Computed values

NiSi2 (No. 225), F hopping between interstitial positions, path: the lowest for long-range travel by PBEsol (remark: not checked against measurements) -> migration barrier at a hydrostatic volumetric strain of -1.5% 1.307 eV, migration barrier at a hydrostatic volumetric strain of +1.5% 1.080 eV, diffusion barrier for the most favourable orientation under uniaxial [100] loading, strain -1% 1.168 eV, diffusion barrier for the most favourable orientation under uniaxial [100] loading, strain +1% 1.161 eV
4H-SiC, diffusion of the N_C-V_C complex, path: the lowest for long-range travel within one plane, charge -1 by r²SCAN (remark: a rival form or path lies close; not checked against measurements) -> migration barrier at a hydrostatic volumetric strain of -1.5% 3.912 eV, migration barrier at a hydrostatic volumetric strain of +1.5% 3.751 eV, Em at -2% biaxial (001) in-plane strain 4.341 eV, Em at +2% biaxial (001) in-plane strain 3.187 eV, diffusion barrier for the most favourable orientation under uniaxial [100] loading, strain -1% 3.973 eV, diffusion barrier for the most favourable orientation under uniaxial [100] loading, strain +1% 3.749 eV
m-HfO2, As hopping between interstitial positions, path: the lowest for long-range travel within one plane, charge -1 by r²SCAN (remark: a rival form or path lies close; not checked against measurements) -> migration barrier at a hydrostatic volumetric strain of -1.5% 2.082 eV, migration barrier at a hydrostatic volumetric strain of +1.5% 1.455 eV, Em at +2% biaxial (001) in-plane strain 1.677 eV, migration barrier Em, uniaxially stressed along [100] to -1% strain 1.904 eV, migration barrier Em, uniaxially stressed along [100] to +1% strain 1.661 eV
diamond-cubic Ge, C hopping between interstitial positions, path: the lowest for long-range travel, charge 0 by r²SCAN (remark: this method missed its lab check) -> migration barrier at a hydrostatic volumetric strain of -1.5% 0.584 eV, migration barrier at a hydrostatic volumetric strain of +1.5% 0.542 eV, diffusion barrier with -2% equibiaxial strain applied in the (001) plane (most favourable orientation) 0.834 eV, diffusion barrier with +2% equibiaxial strain applied in the (001) plane (most favourable orientation) 0.628 eV, diffusion barrier for the most favourable orientation under uniaxial [110] loading, strain -1% 0.661 eV, diffusion barrier for the most favourable orientation under uniaxial [110] loading, strain +1% 0.539 eV